Q: What does PBEsol ΔSCF on r2SCAN+rVV10 geometries give for a Ru atom (bonded to 10 C) of intact adsorbed Ru(EtCp)2 on hydroxylated monoclinic ZrO₂(1̄11) surface (4.5 bridging OH/nm²) (surface coverage 0.75 nm⁻²) (remark: not checked against measurements; less sure for a transition metal in a compound)?
A: The core-level Ru 3d5/2 binding-energy shift (relative to Ru bonded to 10 C in gaseous Ru(EtCp)2) is -0.51 eV.

Q: What does RPBE ΔSCF on r2SCAN+rVV10 geometries give for a Ru atom (bonded to H and 5 C, and to O and 3 Ru of the surface) of intact adsorbed (benzene)(1,3-cyclohexadiene)ruthenium on Ru(0001) slab with an ordered (2×2) overlayer of O adatoms in threefold hcp positions (¼ monolayer) (surface coverage 0.99 nm⁻²) (remark: not checked against measurements; partly dissociated, with a bond stretched by over 18%; at best metastable, as a reacted form is lower; less sure for a transition metal in a compound)?
A: The core-level Ru 3d5/2 binding-energy shift (relative to Ru bonded to 10 C in gaseous Ru(C6H6)(chd), after adding the adsorbate-free surface's work function) is -0.58 eV.